First-principles data

- (010) Pd₅Sn₂ surface (Ibam, orthorhombic), 12.5 Å film: DFT-PBEsol (remark: doubtful) average DOS within approximately ±0.2 eV of the Fermi level 0.474 states/eV per atom
- Ba₆CaMg₄Sr₅ (C2/m, monoclinic): vdW-DF-cx (remark: doubtful: it includes the strain energy of another functional's geometry) mixing energy relative to Ba₃Sr₃Mg₂ and Ba₃Ca₃Mg₂ in the Immm structure 0.088 meV per atom
- AsRhSc (P31m, trigonal), P replacing As (P_As) (next to 6 Rh and 3 Sc), 1 in 9: DFT (r2SCAN) energy of substitution -0.57 eV
- Er2Ru3AuSn2 (P-4m2): PET-OMat-S (machine-learned potential) K0 135 GPa
- (101̄0) Ca₂Pd surface (P6̄2m, hexagonal), 6.8 Å film: DFT-PBEsol (remark: doubtful: the gap is so narrow that the bands may be crossed or inverted) calculated band-gap energy 0.05 eV
- Li6UO6 (R-3m), (10-11) surface, 5.2 Å film: hybrid DFT (HSE06) CBM depth below vacuum 1.52 eV
- GaLa₂Pt₃Si₄ (C222, orthorhombic), Ba replacing La (Ba_La), 1 in 6: hybrid DFT (HSE06) average DOS within approximately ±0.4 eV of the Fermi level 0.277 states/eV per atom
- (110) Nb₃Ru₄Ta surface (P4/mmm, tetragonal), 4.3 Å film: DFT-PBEsol calculated band-gap energy 0.00 eV
- (100) Al₄Ni₃Pt surface (I4/mmm, tetragonal), 10.3 Å film: HISS average DOS within approximately ±0.2 eV of the Fermi level 0.366 states/eV per atom
- (100) Ag₂CaZn₂ surface (I4/mmm, tetragonal), 4.1 Å film: hybrid DFT (HSE06) (remark: doubtful) average DOS within approximately ±0.2 eV of the Fermi level 0.326 states/eV per atom
- Ir₂NiZr (P4/mmm, tetragonal), Fe replacing Ni (Fe_Ni), 1 in 8: DFT-PBEsol (remark: doubtful) total magnetic moment per cell 1.061 μ_B
- GaRu₂W (P4/mmm, tetragonal): PET-OMAD-S (machine-learned potential) formation energy -0.19 eV atom⁻¹
- Cu₃S₈Ta₂Tl₃ (P1, triclinic), As replacing S (As_S) (site 1 of 4), 1 in 16: SevenNet-0 (machine-learned potential) energy of substitution 1.38 eV
- Cu₃Nb₄ (Cmmm, orthorhombic), Ta replacing Nb (Ta_Nb) (15-fold site), 1 in 16: optPBE-vdW average DOS within approximately ±0.4 eV of the Fermi level 0.906 states/eV per atom
- 2H-CuAlO2 (P63/mmc), (10-10) surface, 7.4 Å film: N12-SX valence band maximum below the vacuum level 5.14 eV
- Ca₃O₆Te (P2₁/c, monoclinic): r2SCAN+D4 calculated largest energy gap near the Fermi level 4.435 eV, calculated energy of the lowest unoccupied state relative to the highest occupied state 4.435 eV